DFT results

Compound, Space group, Theory, Result
C15H15O2RuS, P-1, r2SCAN+rVV10, hole eff. mass (11° from c) 2.2 m_e; hole effective mass at 12° from the normal to the bc plane 4.6 m_e
FeNiZnLaO6, "Cm, #8", r2SCAN+U, bulk resistivity times mean free path along the axis where the product is largest 540 ×10⁻¹⁶ Ω m²; current spin polarization 100 %
CsHSeO4, P21/c, r2SCAN, electron mass 3° off the c-axis 0.59 m_e; me* perpendicular to that axis 0.63 m_e
EuPb3I8, "R-3m, #166", r2SCAN+rVV10, local magnetic moment on Eu 6.93 μ_B
Cu2PtLa, "R3m, #160", r2SCAN, reflectance at a wavelength of 450 nm 49 %; reflectance at a wavelength of 550 nm 53 %; reflectance at a wavelength of 633 nm 58 %; reflectance at a wavelength of 650 nm 58 %
CrGaF6, "R-3, #148", r2SCAN+U, C11 91.1 GPa; C12 -17.8 GPa; C13 39.0 GPa; C33 138 GPa; C44 73.6 GPa; C14 -32.9 GPa
Cs2Te2, "Pbam, #55", r2SCAN+rVV10, per-atom electron population of the occupied Cs(5p) states 6.0; occupied Cs 5p band center relative to the valence band maximum -8.89 eV; per-atom electron population of the occupied Te(5s) states 1.8; occupied Te 5s band center relative to the valence band maximum -10.32 eV; per-atom electron population of the occupied Te(5p) states 4.8; occupied Te 5p band center relative to the valence band maximum -1.67 eV
Ga2AgCsBr8, "P-3, #147", r2SCAN+rVV10, principal EFG component Vzz at the Ga site -0.31 ×10²¹ V/m²; (Vxx − Vyy)/Vzz at the Ga site 0.00; modulus of the gallium nuclear quadrupole coupling e²Qq/h 1.30 MHz; maximum gallium nuclear quadrupole resonance (NQR) frequency 0.649 MHz
PtLaBa2O6, "Fm-3m, #225", r2SCAN, per-atom electron population of the occupied Pt(5d) states 7.2; Pt 5d-band center vs. EF (occupied states) -4.33 eV; per-atom electron population of the occupied O(2p) states 4.9; O 2p-band center vs. EF (occupied states) -2.46 eV
NiCo2Ti3, "P4/mmm, #123", r2SCAN, principal EFG component Vzz at the Co site 0.09 ×10²¹ V/m²; (Vxx − Vyy)/Vzz at the Co site 0.00; modulus of the cobalt nuclear quadrupole coupling e²Qq/h 0.878 MHz; maximum cobalt nuclear quadrupole resonance (NQR) frequency 0.188 MHz; principal EFG component Vzz at the Ni site -0.41 ×10²¹ V/m²; (Vxx − Vyy)/Vzz at the Ni site 0.00
SnRh2Mg, "Fm-3m, #225", r2SCAN, reflectance at a wavelength of 450 nm 43 %; reflectance at a wavelength of 550 nm 52 %; reflectance at a wavelength of 633 nm 47 %; reflectance at a wavelength of 650 nm 47 %
Ca3As2 (calcium arsenide), "R-3c, #167", r2SCAN+rVV10, me* 0.25 m_e
Sc3AlO, Cmcm, r2SCAN, modulus of the oxygen nuclear quadrupole coupling e²Qq/h 0.545 MHz; maximum oxygen nuclear quadrupole resonance (NQR) frequency 0.157 MHz
Pt4NiMn3, "Cmmm, #65", r2SCAN, C11 270 GPa; C12 148 GPa; C13 156 GPa; C22 270 GPa; C23 144 GPa; C33 269 GPa
Ga3RhTa2, "P63/mmc, #194", r2SCAN, nearest-neighbour spacing d(Ga–Ga) 2.48 Å; shortest Rh–Ga bond length 2.51 Å; nearest-neighbour spacing d(Ta–Ta) 2.86 Å
BaSc4O6, Cmcm, r2SCAN, reflectance at a wavelength of 450 nm 5 %; reflectance at a wavelength of 550 nm 12 %; reflectance at a wavelength of 633 nm 26 %; reflectance at a wavelength of 650 nm 30 %